DFT results

gas-phase reaction CuCp(NCMe) → CuCp + MeCN, NCMe: acetonitrile | ωB97M(2)//PBE0-D3(BJ) (remark: this method missed its lab check) | reaction enthalpy for bond cleavage at 298 K: 169.3 kJ/mol
low-density a-InGaZnO4 model with ρ = 4.75 g·cm⁻³, O atom (bonded to 1 In and 2 Zn at 1.90 to 2.01 Å), non-defective cell, melt-quench realization 2 | HSE06 on r2SCAN geometries (remark: such values missed their lab check; a learned potential made the glass) | electric quadrupole coupling constant C_Q of the O-17 nucleus: 4.22 MHz
H-terminated Ge(100)-(2×1) (one H per dimer atom), band of the bend of GeH bonded to three Ge (16 modes per cell), in-plane cell area of 1.3 nm² | PBEsol | harmonic band position averaged over modes with intensities as weights: 529 cm-1
reaction cyclo[C(CH3)(SiI)CHCHCHCH]* → (MeCp)* + SiI* on Si-terminated ZrSi2(021) (axes c < a < b) | rev-vdW-DF2 (remark: not checked against measurements) | ΔEr (each adsorbed species calculated separately): -0.77 eV
zinc blende GaAs (F-43m, cubic), Sb_Ga, +2 charge state, excluding phonon scattering by free carriers | PBEsol (partly with r2SCAN force constants) + T-matrix and Boltzmann transport (remark: the same calculation in r2SCAN missed its lab check on dopants that give free carriers; the defect's scattering is probably a little low; the change in the bonds probably reaches beyond the atoms calculated; from a small supercell, whose images affect the defect strongly) | lattice contribution to the thermal conductivity at 300 K with 1 × 10¹⁷ defects per cm³: 35.9 W/m·K | 300 K lattice thermal conductivity at a defect density of 1E18 cm-3: 35.8 W/m·K | phonon contribution to the thermal conductivity at 300 K with 1 × 10¹⁹ defects per cm³: 34.8 W/m·K | lattice thermal conductivity at 300 K for a defect concentration of 1 × 10²⁰ cm⁻³: 28.2 W/m·K | phononic thermal conductivity at 300 K with 1 × 10²¹ defects per cubic centimetre: 14.7 W/m·K
gaseous SiCl3(NSi2H6), name: trichloro(disilylamino)silane | binary-encounter-Bethe (BEB) theory on Hartree-Fock orbitals with an ωB97M-V threshold (remark: not checked against measurements) | total electron ionization cross section at 100 eV: 19.7 Å² | total electron ionization cross section at 200 eV: 15.2 Å² | total electron ionization cross section at 500 eV: 8.68 Å² | total electron ionization cross section at 1000 eV: 5.20 Å²
uncovered (111) face of rhodium, C atom (in C2H5S; bonded to 3 H and C) of reacted EtSH (split into C2H5S (on Rh) and H (on Rh)), surface coverage 1.01 nm⁻² | r2SCAN on r2SCAN+rVV10 geometries (remark: other products may be lower) | ground-state q_Bader(C): 0.01 e | final-state Bader charge of C, including the core-hole charge: -1.12 e | ΔN_Bader of the adsorbate (core-hole state minus ground state, overestimates charge transfer): 0.51
gaseous Zr(MeCp)(OMe), name: methoxo(methylcyclopentadienyl)zirconium | PBE0-D3(BJ)//ωB97X-D3(BJ) (remark: not checked against measurements; a ground state's spin is unsure) | adiabatic electron affinity: 0.29 eV | anion vertical detachment energy: 0.28 eV
the aqueous conversion of [Si(C6H6O7)(OH)3]⁻ (trigonal bipyramidal, singlet, ligand bound by 1 alcohol O and 1 carboxyl O, protonated at carboxyl O ×2) to [Si(C6H5O7)(OH)2]⁻ (tetrahedral, singlet, ligand bound by 1 alcohol O and 1 carboxyl O, protonated at carboxyl O), balanced by liquid water; ligand, in any protonation state: citrate | r2SCAN-D4/SMD//B3LYP-D4 with no outer waters (remark: not checked against measurements) | standard Gibbs free energy change at 25 °C: 1.3 kJ/mol
[Cu(C2HO4)(H2O)5]+ in water, octahedral, doublet, ligand bound by 1 carboxyl O, protonated at carboxyl O; ligand, in any protonation state: oxalate | ωB97M-V/SMD//B3LYP-D4 with no outer waters | IAO charge on Cu: 1.45 e | intrinsic atomic orbital charge on the oxalate ligand: -0.76 e | average IAO charge per water ligand: 0.06 e | net atomic charge of the most positive H from IAO population analysis: 0.439 e | Nα − Nβ on Cu: 0.80
Si(111) with one H bonded to every outermost Si atom, etch step H(g) → H (on the site's own Si), with the surface's Si-Si (the named bond) parted, which frees SiH2(OH)2 (the first reaction of H• near the Si-Si back bond of (*Si)SiH(OH)2), surface area of 1.15 nm² per cell | transition-state theory on rev-vdW-DF2//r2SCAN+rVV10 (remark: r2SCAN+rVV10 missed its lab check on barriers; another bond may react more easily; semilocal DFT tends to lower or remove radicals' barriers) | log10 of the gas-surface reaction rate per open site in s⁻¹ at 1 Torr and 25 °C, gas phase as the initial state: 4.5 | log10 of the gas-surface reaction rate per open site in s⁻¹ at 1 Torr and 250 °C, gas phase as the initial state: 4.6 | log10 of the gas-surface reaction rate per open site in s⁻¹ at 1 Torr and 600 °C, gas phase as the initial state: 4.7
near-interfacial V_O in model 2 of an amorphous SiO2/InGaZnO4 bilayer, both layers amorphous, d = 0.5 Å from interface 2 into a-SiO2, first shell 1 Si / 2 Zn, EF = EV (a-InGaZnO4), μ ref. O2 molecule | r²SCAN (remark: one site in one model; includes a wider rearrangement of the stack; not checked against measurements) | defect formation energy in charge state 0: 4.92 eV
HBr adsorbed at the bare (10-10) facet of AlN, coverage 1.08 per nm², reacted: split into Br (on Al) and H (on N), 1 Br-H bond opened | HSE06-D3//r2SCAN+rVV10 (remark: not checked against measurements; other products may be lower) | reactive adsorption energy relative to the gas-phase molecule (negative = exothermic): -3.65 eV
SrPtSi (P213), r2SCAN structure | PBEsol | average carrier speed at the Fermi level: 5.85 ×10⁵ m/s
free-standing ZrO2 slab (parent phase: tetragonal P42/nmc, orientation: (110), cation layers: 6), Miller indices referred to a 3.6 × 3.6 × 5.2 Å cell, 2 NH3 adsorbed per 26 Å² surface cell on each side | r2SCAN+rVV10 (remark: not checked against measurements; it may have no barrier to the lower form; only metastable) | surface stress component parallel to the 5.08 Å lattice vector (positive = tensile): -1.79 N/m | tension-positive surface stress at right angles to the cell's 5.08 Å side: -2.28 N/m | shear surface stress along the 5.08 Å cell edge (absolute value): 0.01 N/m
monoclinic HfO2, B_Hf, q = +1, S = 1, approximate C1 symmetry | r2SCAN on HSE06 geometries (remark: a lower, rearranged state exists) | total net spin on boron atoms: 0.00 electrons | total net spin on hafnium atoms: -0.06 electrons | total net spin on oxygen atoms: 2.06 electrons
(31-43) boundary between twin-related grains of close-packed hexagonal Ti | r²SCAN (remark: may depend on the cell's size) | shortest Ti–Ti interatomic distance: 2.62 angstrom
Cl–Nb pair (neutral atoms, isolated), lowest electronic state found, unrestricted calculation | scalar-relativistic LDA (remark: unlike r2SCAN's) | number of spin-up minus spin-down electrons with the atoms 0.35 Å apart: 2 | number of spin-up minus spin-down electrons with the atoms 1.1 Å apart: 0.00 | number of spin-up minus spin-down electrons with the atoms 1.3 Å apart: 2 | number of spin-up minus spin-down electrons with the atoms 1.4 Å apart: 2 | number of spin-up minus spin-down electrons with the atoms 1.5 Å apart: 2 | number of spin-up minus spin-down electrons with the atoms 1.6 Å apart: 2
solid Ni(S2CNEt2)2, molecular crystal, space group P21/c, 2 formula units per primitive cell | rev-vdW-DF2 | ρ_calc: 1.517 g/cc | lattice parameter along the unique axis: 11.352 angstrom | lowest non-acoustic phonon frequency at the Gamma point: 36 cm-1
Si-N bond-breaking step for H-rich SiN_x:H or polysilazane (cluster model SiH(NH2)2-NHSiH3) reacting with the HF/H3O⁺ pair in water, 3 additional explicit water molecules, 1 M preassociated etchant, associative pathway | PBE0-D3(BJ)/SMD//B3LYP-D4 (remark: this method missed its lab check; probably overstates the barrier, as another protonated group would leave first; ωB97M-V's Si-N barriers are far below those from measured etch rates) | activation free energy at 25 °C (largest rise from the reactants or any earlier minimum): 22.6 kJ/mol | log10 of the pseudo-first-order Eyring rate constant per bond in s⁻¹ at 25 °C and 1 mol/L preassociated etchant: 8.8
bare alpha-Al2O3 (0001), surface Al atom (bonded to 3 O, and to F of the adsorbate; 0.7 Å above the adsorbate-free surface's top heavy atom) beside reacted CF2 (split into CF (on Al and O) and F (on Al)), surface coverage 0.73 nm⁻² | r2SCAN ΔSCF on r2SCAN+rVV10 geometries (remark: its lab check passed, but had no case like this; its calibration, in a metal, may not carry over; other products may be lower) | Al 2p3/2 BE (vs. E_vac of the adsorbate-free surface, one-point calibration to experiment): 79.04 eV
gaseous InH, name: indium monohydride | ωB97X-D3(BJ) | In Hirshfeld charge: 0.23 e | H Hirshfeld charge: -0.23 e
bare cubic TaN(100), distorted, C atom (bonded to 3 H and N; one of 6 alike) of intact adsorbed HfCp(NMe2)3, coverage 0.65 per nm² | RPBE ΔSCF on r2SCAN+rVV10 geometries (remark: its lab check passed, but had no case like this; the thin slab distorts; the surface is metastable, as it has a lower form; the slab is probably too thin, so it may be 0.4 eV off; a bond of the surface opens) | C 1s core-level binding energy (CLBE, Fermi-level reference, aligned to one measured peak): 286.08 eV
4H-SiC (space group P6₃mc) with 0.781% of the Si atoms replaced by As (3.8×10²⁰ cm⁻³), charge-neutral periodic doping, quasicubic site bonded to 4 carbon atoms, cell fixed to the undoped r2SCAN lattice, dopant site symmetry 3m, no spin-orbit interaction | TASK on r2SCAN geometries (remark: the same calculation in HSE06 missed its lab check; another form is close in energy, and other methods may prefer it) | electron Drude effective mass: 0.403 mₑ | intraband plasma frequency: 1.14 eV
rutile TiO2 with 1 Zr for Ti in 8 formula units, (110) film at -2% biaxial strain, space group Imm2, the ideal rutile cell's axes a ≤ b | LDA (remark: not checked against measurements; for one orientation of the dopants; undoped rutile TiO2 comes out much too soft; includes local shifts around the defects) | mean Ti polar displacement ⟨ua⟩: 0.016 angstrom | mean polar off-centring of titanium along the b axis: 0.016 angstrom | c component of the average Ti polar displacement: 0.000 angstrom
hydroxylated (0001) surface of wurtzite ZnO with 5.6 bridging OH groups per nm², full inhibitor layer of butanethiol (bound by BuSH + OH* → C4H9S* + H2O), 1.44 nm² supercell, coverage of 5.5 molecules/nm² | rev-vdW-DF2//r2SCAN+rVV10 (remark: r2SCAN+rVV10 missed its lab check on layers' densities and losses) | mean energy of reaction per molecule: -0.84 eV | reaction energy of putting back the most weakly held molecule: -0.84 eV
elementary step SiCl3I* → SiCl3* + I* on the Si-terminated (210) surface of TiSi (cell with b < c < a) | harmonic transition-state theory on r2SCAN+rVV10//rev-vdW-DF2 (remark: the same calculation in rev-vdW-DF2 missed its lab check on barriers) | base-10 logarithm of the forward reaction rate constant in s⁻¹ at 200 °C: 10.0 | base-10 logarithm of the forward reaction rate constant in s⁻¹ at 300 °C: 10.4 | base-10 logarithm of the forward reaction rate constant in s⁻¹ at 400 °C: 10.7 | lg(k_rev/s⁻¹) at 300 °C, site-normalised, unit coverages: -3.7 | base-10 logarithm of the reactive sticking coefficient at 300 °C: -0.1
single magnesium solute atom on a substitutional site 4.6 Å below the (10-10) surface of ruthenium | r2SCAN+rVV10 on rescaled rev-vdW-DF2 geometries (remark: the same calculation in rev-vdW-DF2 missed its lab check on pure metals) | reaction energy ΔE for host + Mg(s) → Mg-substituted host + Ru(s): 0.68 eV
bare Cu(111) surface versus a methylated amorphous SiO2 surface used to model SiOCH, with 2.8 Si-CH3 and 1.4 OH per nm², initial uptake of bis(diethylamino)silane after the inhibitor (dimethylamino)trimethylsilane (100 Pa; a layer with a one-molecule gap in each cell wherever it stays, which leaves SiOCH with none), under 10 Pa of precursor | transition-state theory on optB88-vdW//r2SCAN+rVV10 (no better than guessing on published processes) (remark: r2SCAN+rVV10 missed its lab check on sticking probabilities; first steps on ideal surfaces, not a film's selectivity; one patch of a glass that a learned potential made; the slab may have a lower form; this approach missed its lab check on selectivity; uptake on Cu(111) may be too high; uptake on SiOCH may be too high) | log10[uptake rate on Cu(111) / uptake rate on SiOCH] at 150 °C: 0.0 | log10[uptake rate on Cu(111) / uptake rate on SiOCH] at 250 °C: 0.5 | log10[uptake rate on Cu(111) / uptake rate on SiOCH] at 350 °C: 1.5
a-In–Ga–Zn–O with cation ratio In:Ga:Zn = 2:1:1, O atom (neighbours In at 2.03 Å (which has 5 O), In at 2.10 Å (6 O), In at 2.12 Å (6 O)), non-defective cell, melt-quench realization 6 | r2SCAN ΔSCF (remark: not checked against measurements; a learned potential made the glass) | O 1s core-level shift (CLS) from the mean O binding energy in the pristine film: -0.58 eV
the reaction SiHF2* → SiF2* + H* on Mo(110) | rev-vdW-DF2 (remark: not checked against measurements) | ΔEr (each adsorbed species calculated separately): -0.11 eV
surface-bound HCN on PtSi (011) in the b < a < c axis setting, Si-terminated | detailed balance with unit sticking on rev-vdW-DF2 (remark: this method missed its lab check on binding energies) | base-10 logarithm of the desorption rate constant in s⁻¹ at 200 °C: 5.0 | base-10 logarithm of the desorption rate constant in s⁻¹ at 300 °C: 7.0 | base-10 logarithm of the desorption rate constant in s⁻¹ at 400 °C: 8.4